DFT results

PtNi3Mg2 (R-3m) by r2SCAN -> bulk modulus K 135 GPa
Zr10Hf5YO29F (P1) by r2SCAN -> bulk modulus K 155 GPa
Co8N (Fm-3m) by r2SCAN -> bulk modulus K 221 GPa
CuHfTe2 (P3m1) by r2SCAN -> bulk modulus K 71 GPa
Sc2Ge2Te5 (P-3m1) by r²SCAN+rVV10 -> bulk modulus K 36 GPa
AlAg2F5 (Immm) by r²SCAN+rVV10 -> bulk modulus K 82 GPa
Al2GaZr (P4/mmm) by PBEsol -> bulk modulus K 107 GPa
AuPt7Sb16 (P-1) by r²SCAN+rVV10 -> bulk modulus K 116 GPa
cubic AlPt3 by r2SCAN -> bulk modulus K 248 GPa
YCa2B2N4Cl (P-3m1) by r2SCAN -> bulk modulus K 79 GPa
LaRbSi2Te2O12 (P-3) by r²SCAN+rVV10 -> bulk modulus K 96 GPa
Sc3Os2Si3 (Cmcm) by r2SCAN -> bulk modulus K 147 GPa
Zr9GeTe15 (P3m1) by r2SCAN -> bulk modulus K 27 GPa
Bi3Mn3O11 (Pn-3) by r2SCAN -> bulk modulus K 171 GPa
WLiN2 (P6_3/mmc) by r2SCAN -> bulk modulus K 180 GPa
CuPt-type AgPt by r2SCAN -> bulk modulus K 182 GPa